PbMg(CO3)2 in R-3, No. 148 was studied in DD-r2SCANH with spin-orbit coupling, where its excess of the smallest direct bandgap over the fundamental bandgap at the DD-r2SCANH level equals 0.10 eV. Within r2SCAN, Ga8BiAs7 in F-43m is found to have a G of 43 GPa and a tensile modulus of 107 GPa. Within r2SCAN, harmonic, KLi2P in Pmmn is found to have a minimum optical phonon frequency at q = 0 (r2SCAN, imaginary given as negative) of 78 cm⁻¹, a frequency of the top phonon branch at Γ at the r2SCAN level, ignoring LO-TO splitting of 475 cm⁻¹, a minimum r2SCAN phonon frequency at cell-doubling zone-boundary points (negative if imaginary) of 58 cm⁻¹, a frequency of the leading phonon instability in r²SCAN (negative, 0 if no mode is unstable) of 0 cm⁻¹, a r²SCAN maximum phonon frequency ω_max of 498 cm⁻¹ and a r²SCAN mean phonon frequency of 247 cm⁻¹. Within derived from AMSET without the carriers' screening of phonons (r2SCAN's bands fitted to HSE06's, with spin-orbit coupling), and from the phonons' Boltzmann equation (r2SCAN), CuCd2GaTe4 in I-42m, No. 121 is found to have a peak p-type ZT at 600 K with the lattice thermal conductivity scaled from 300 K of 0.394.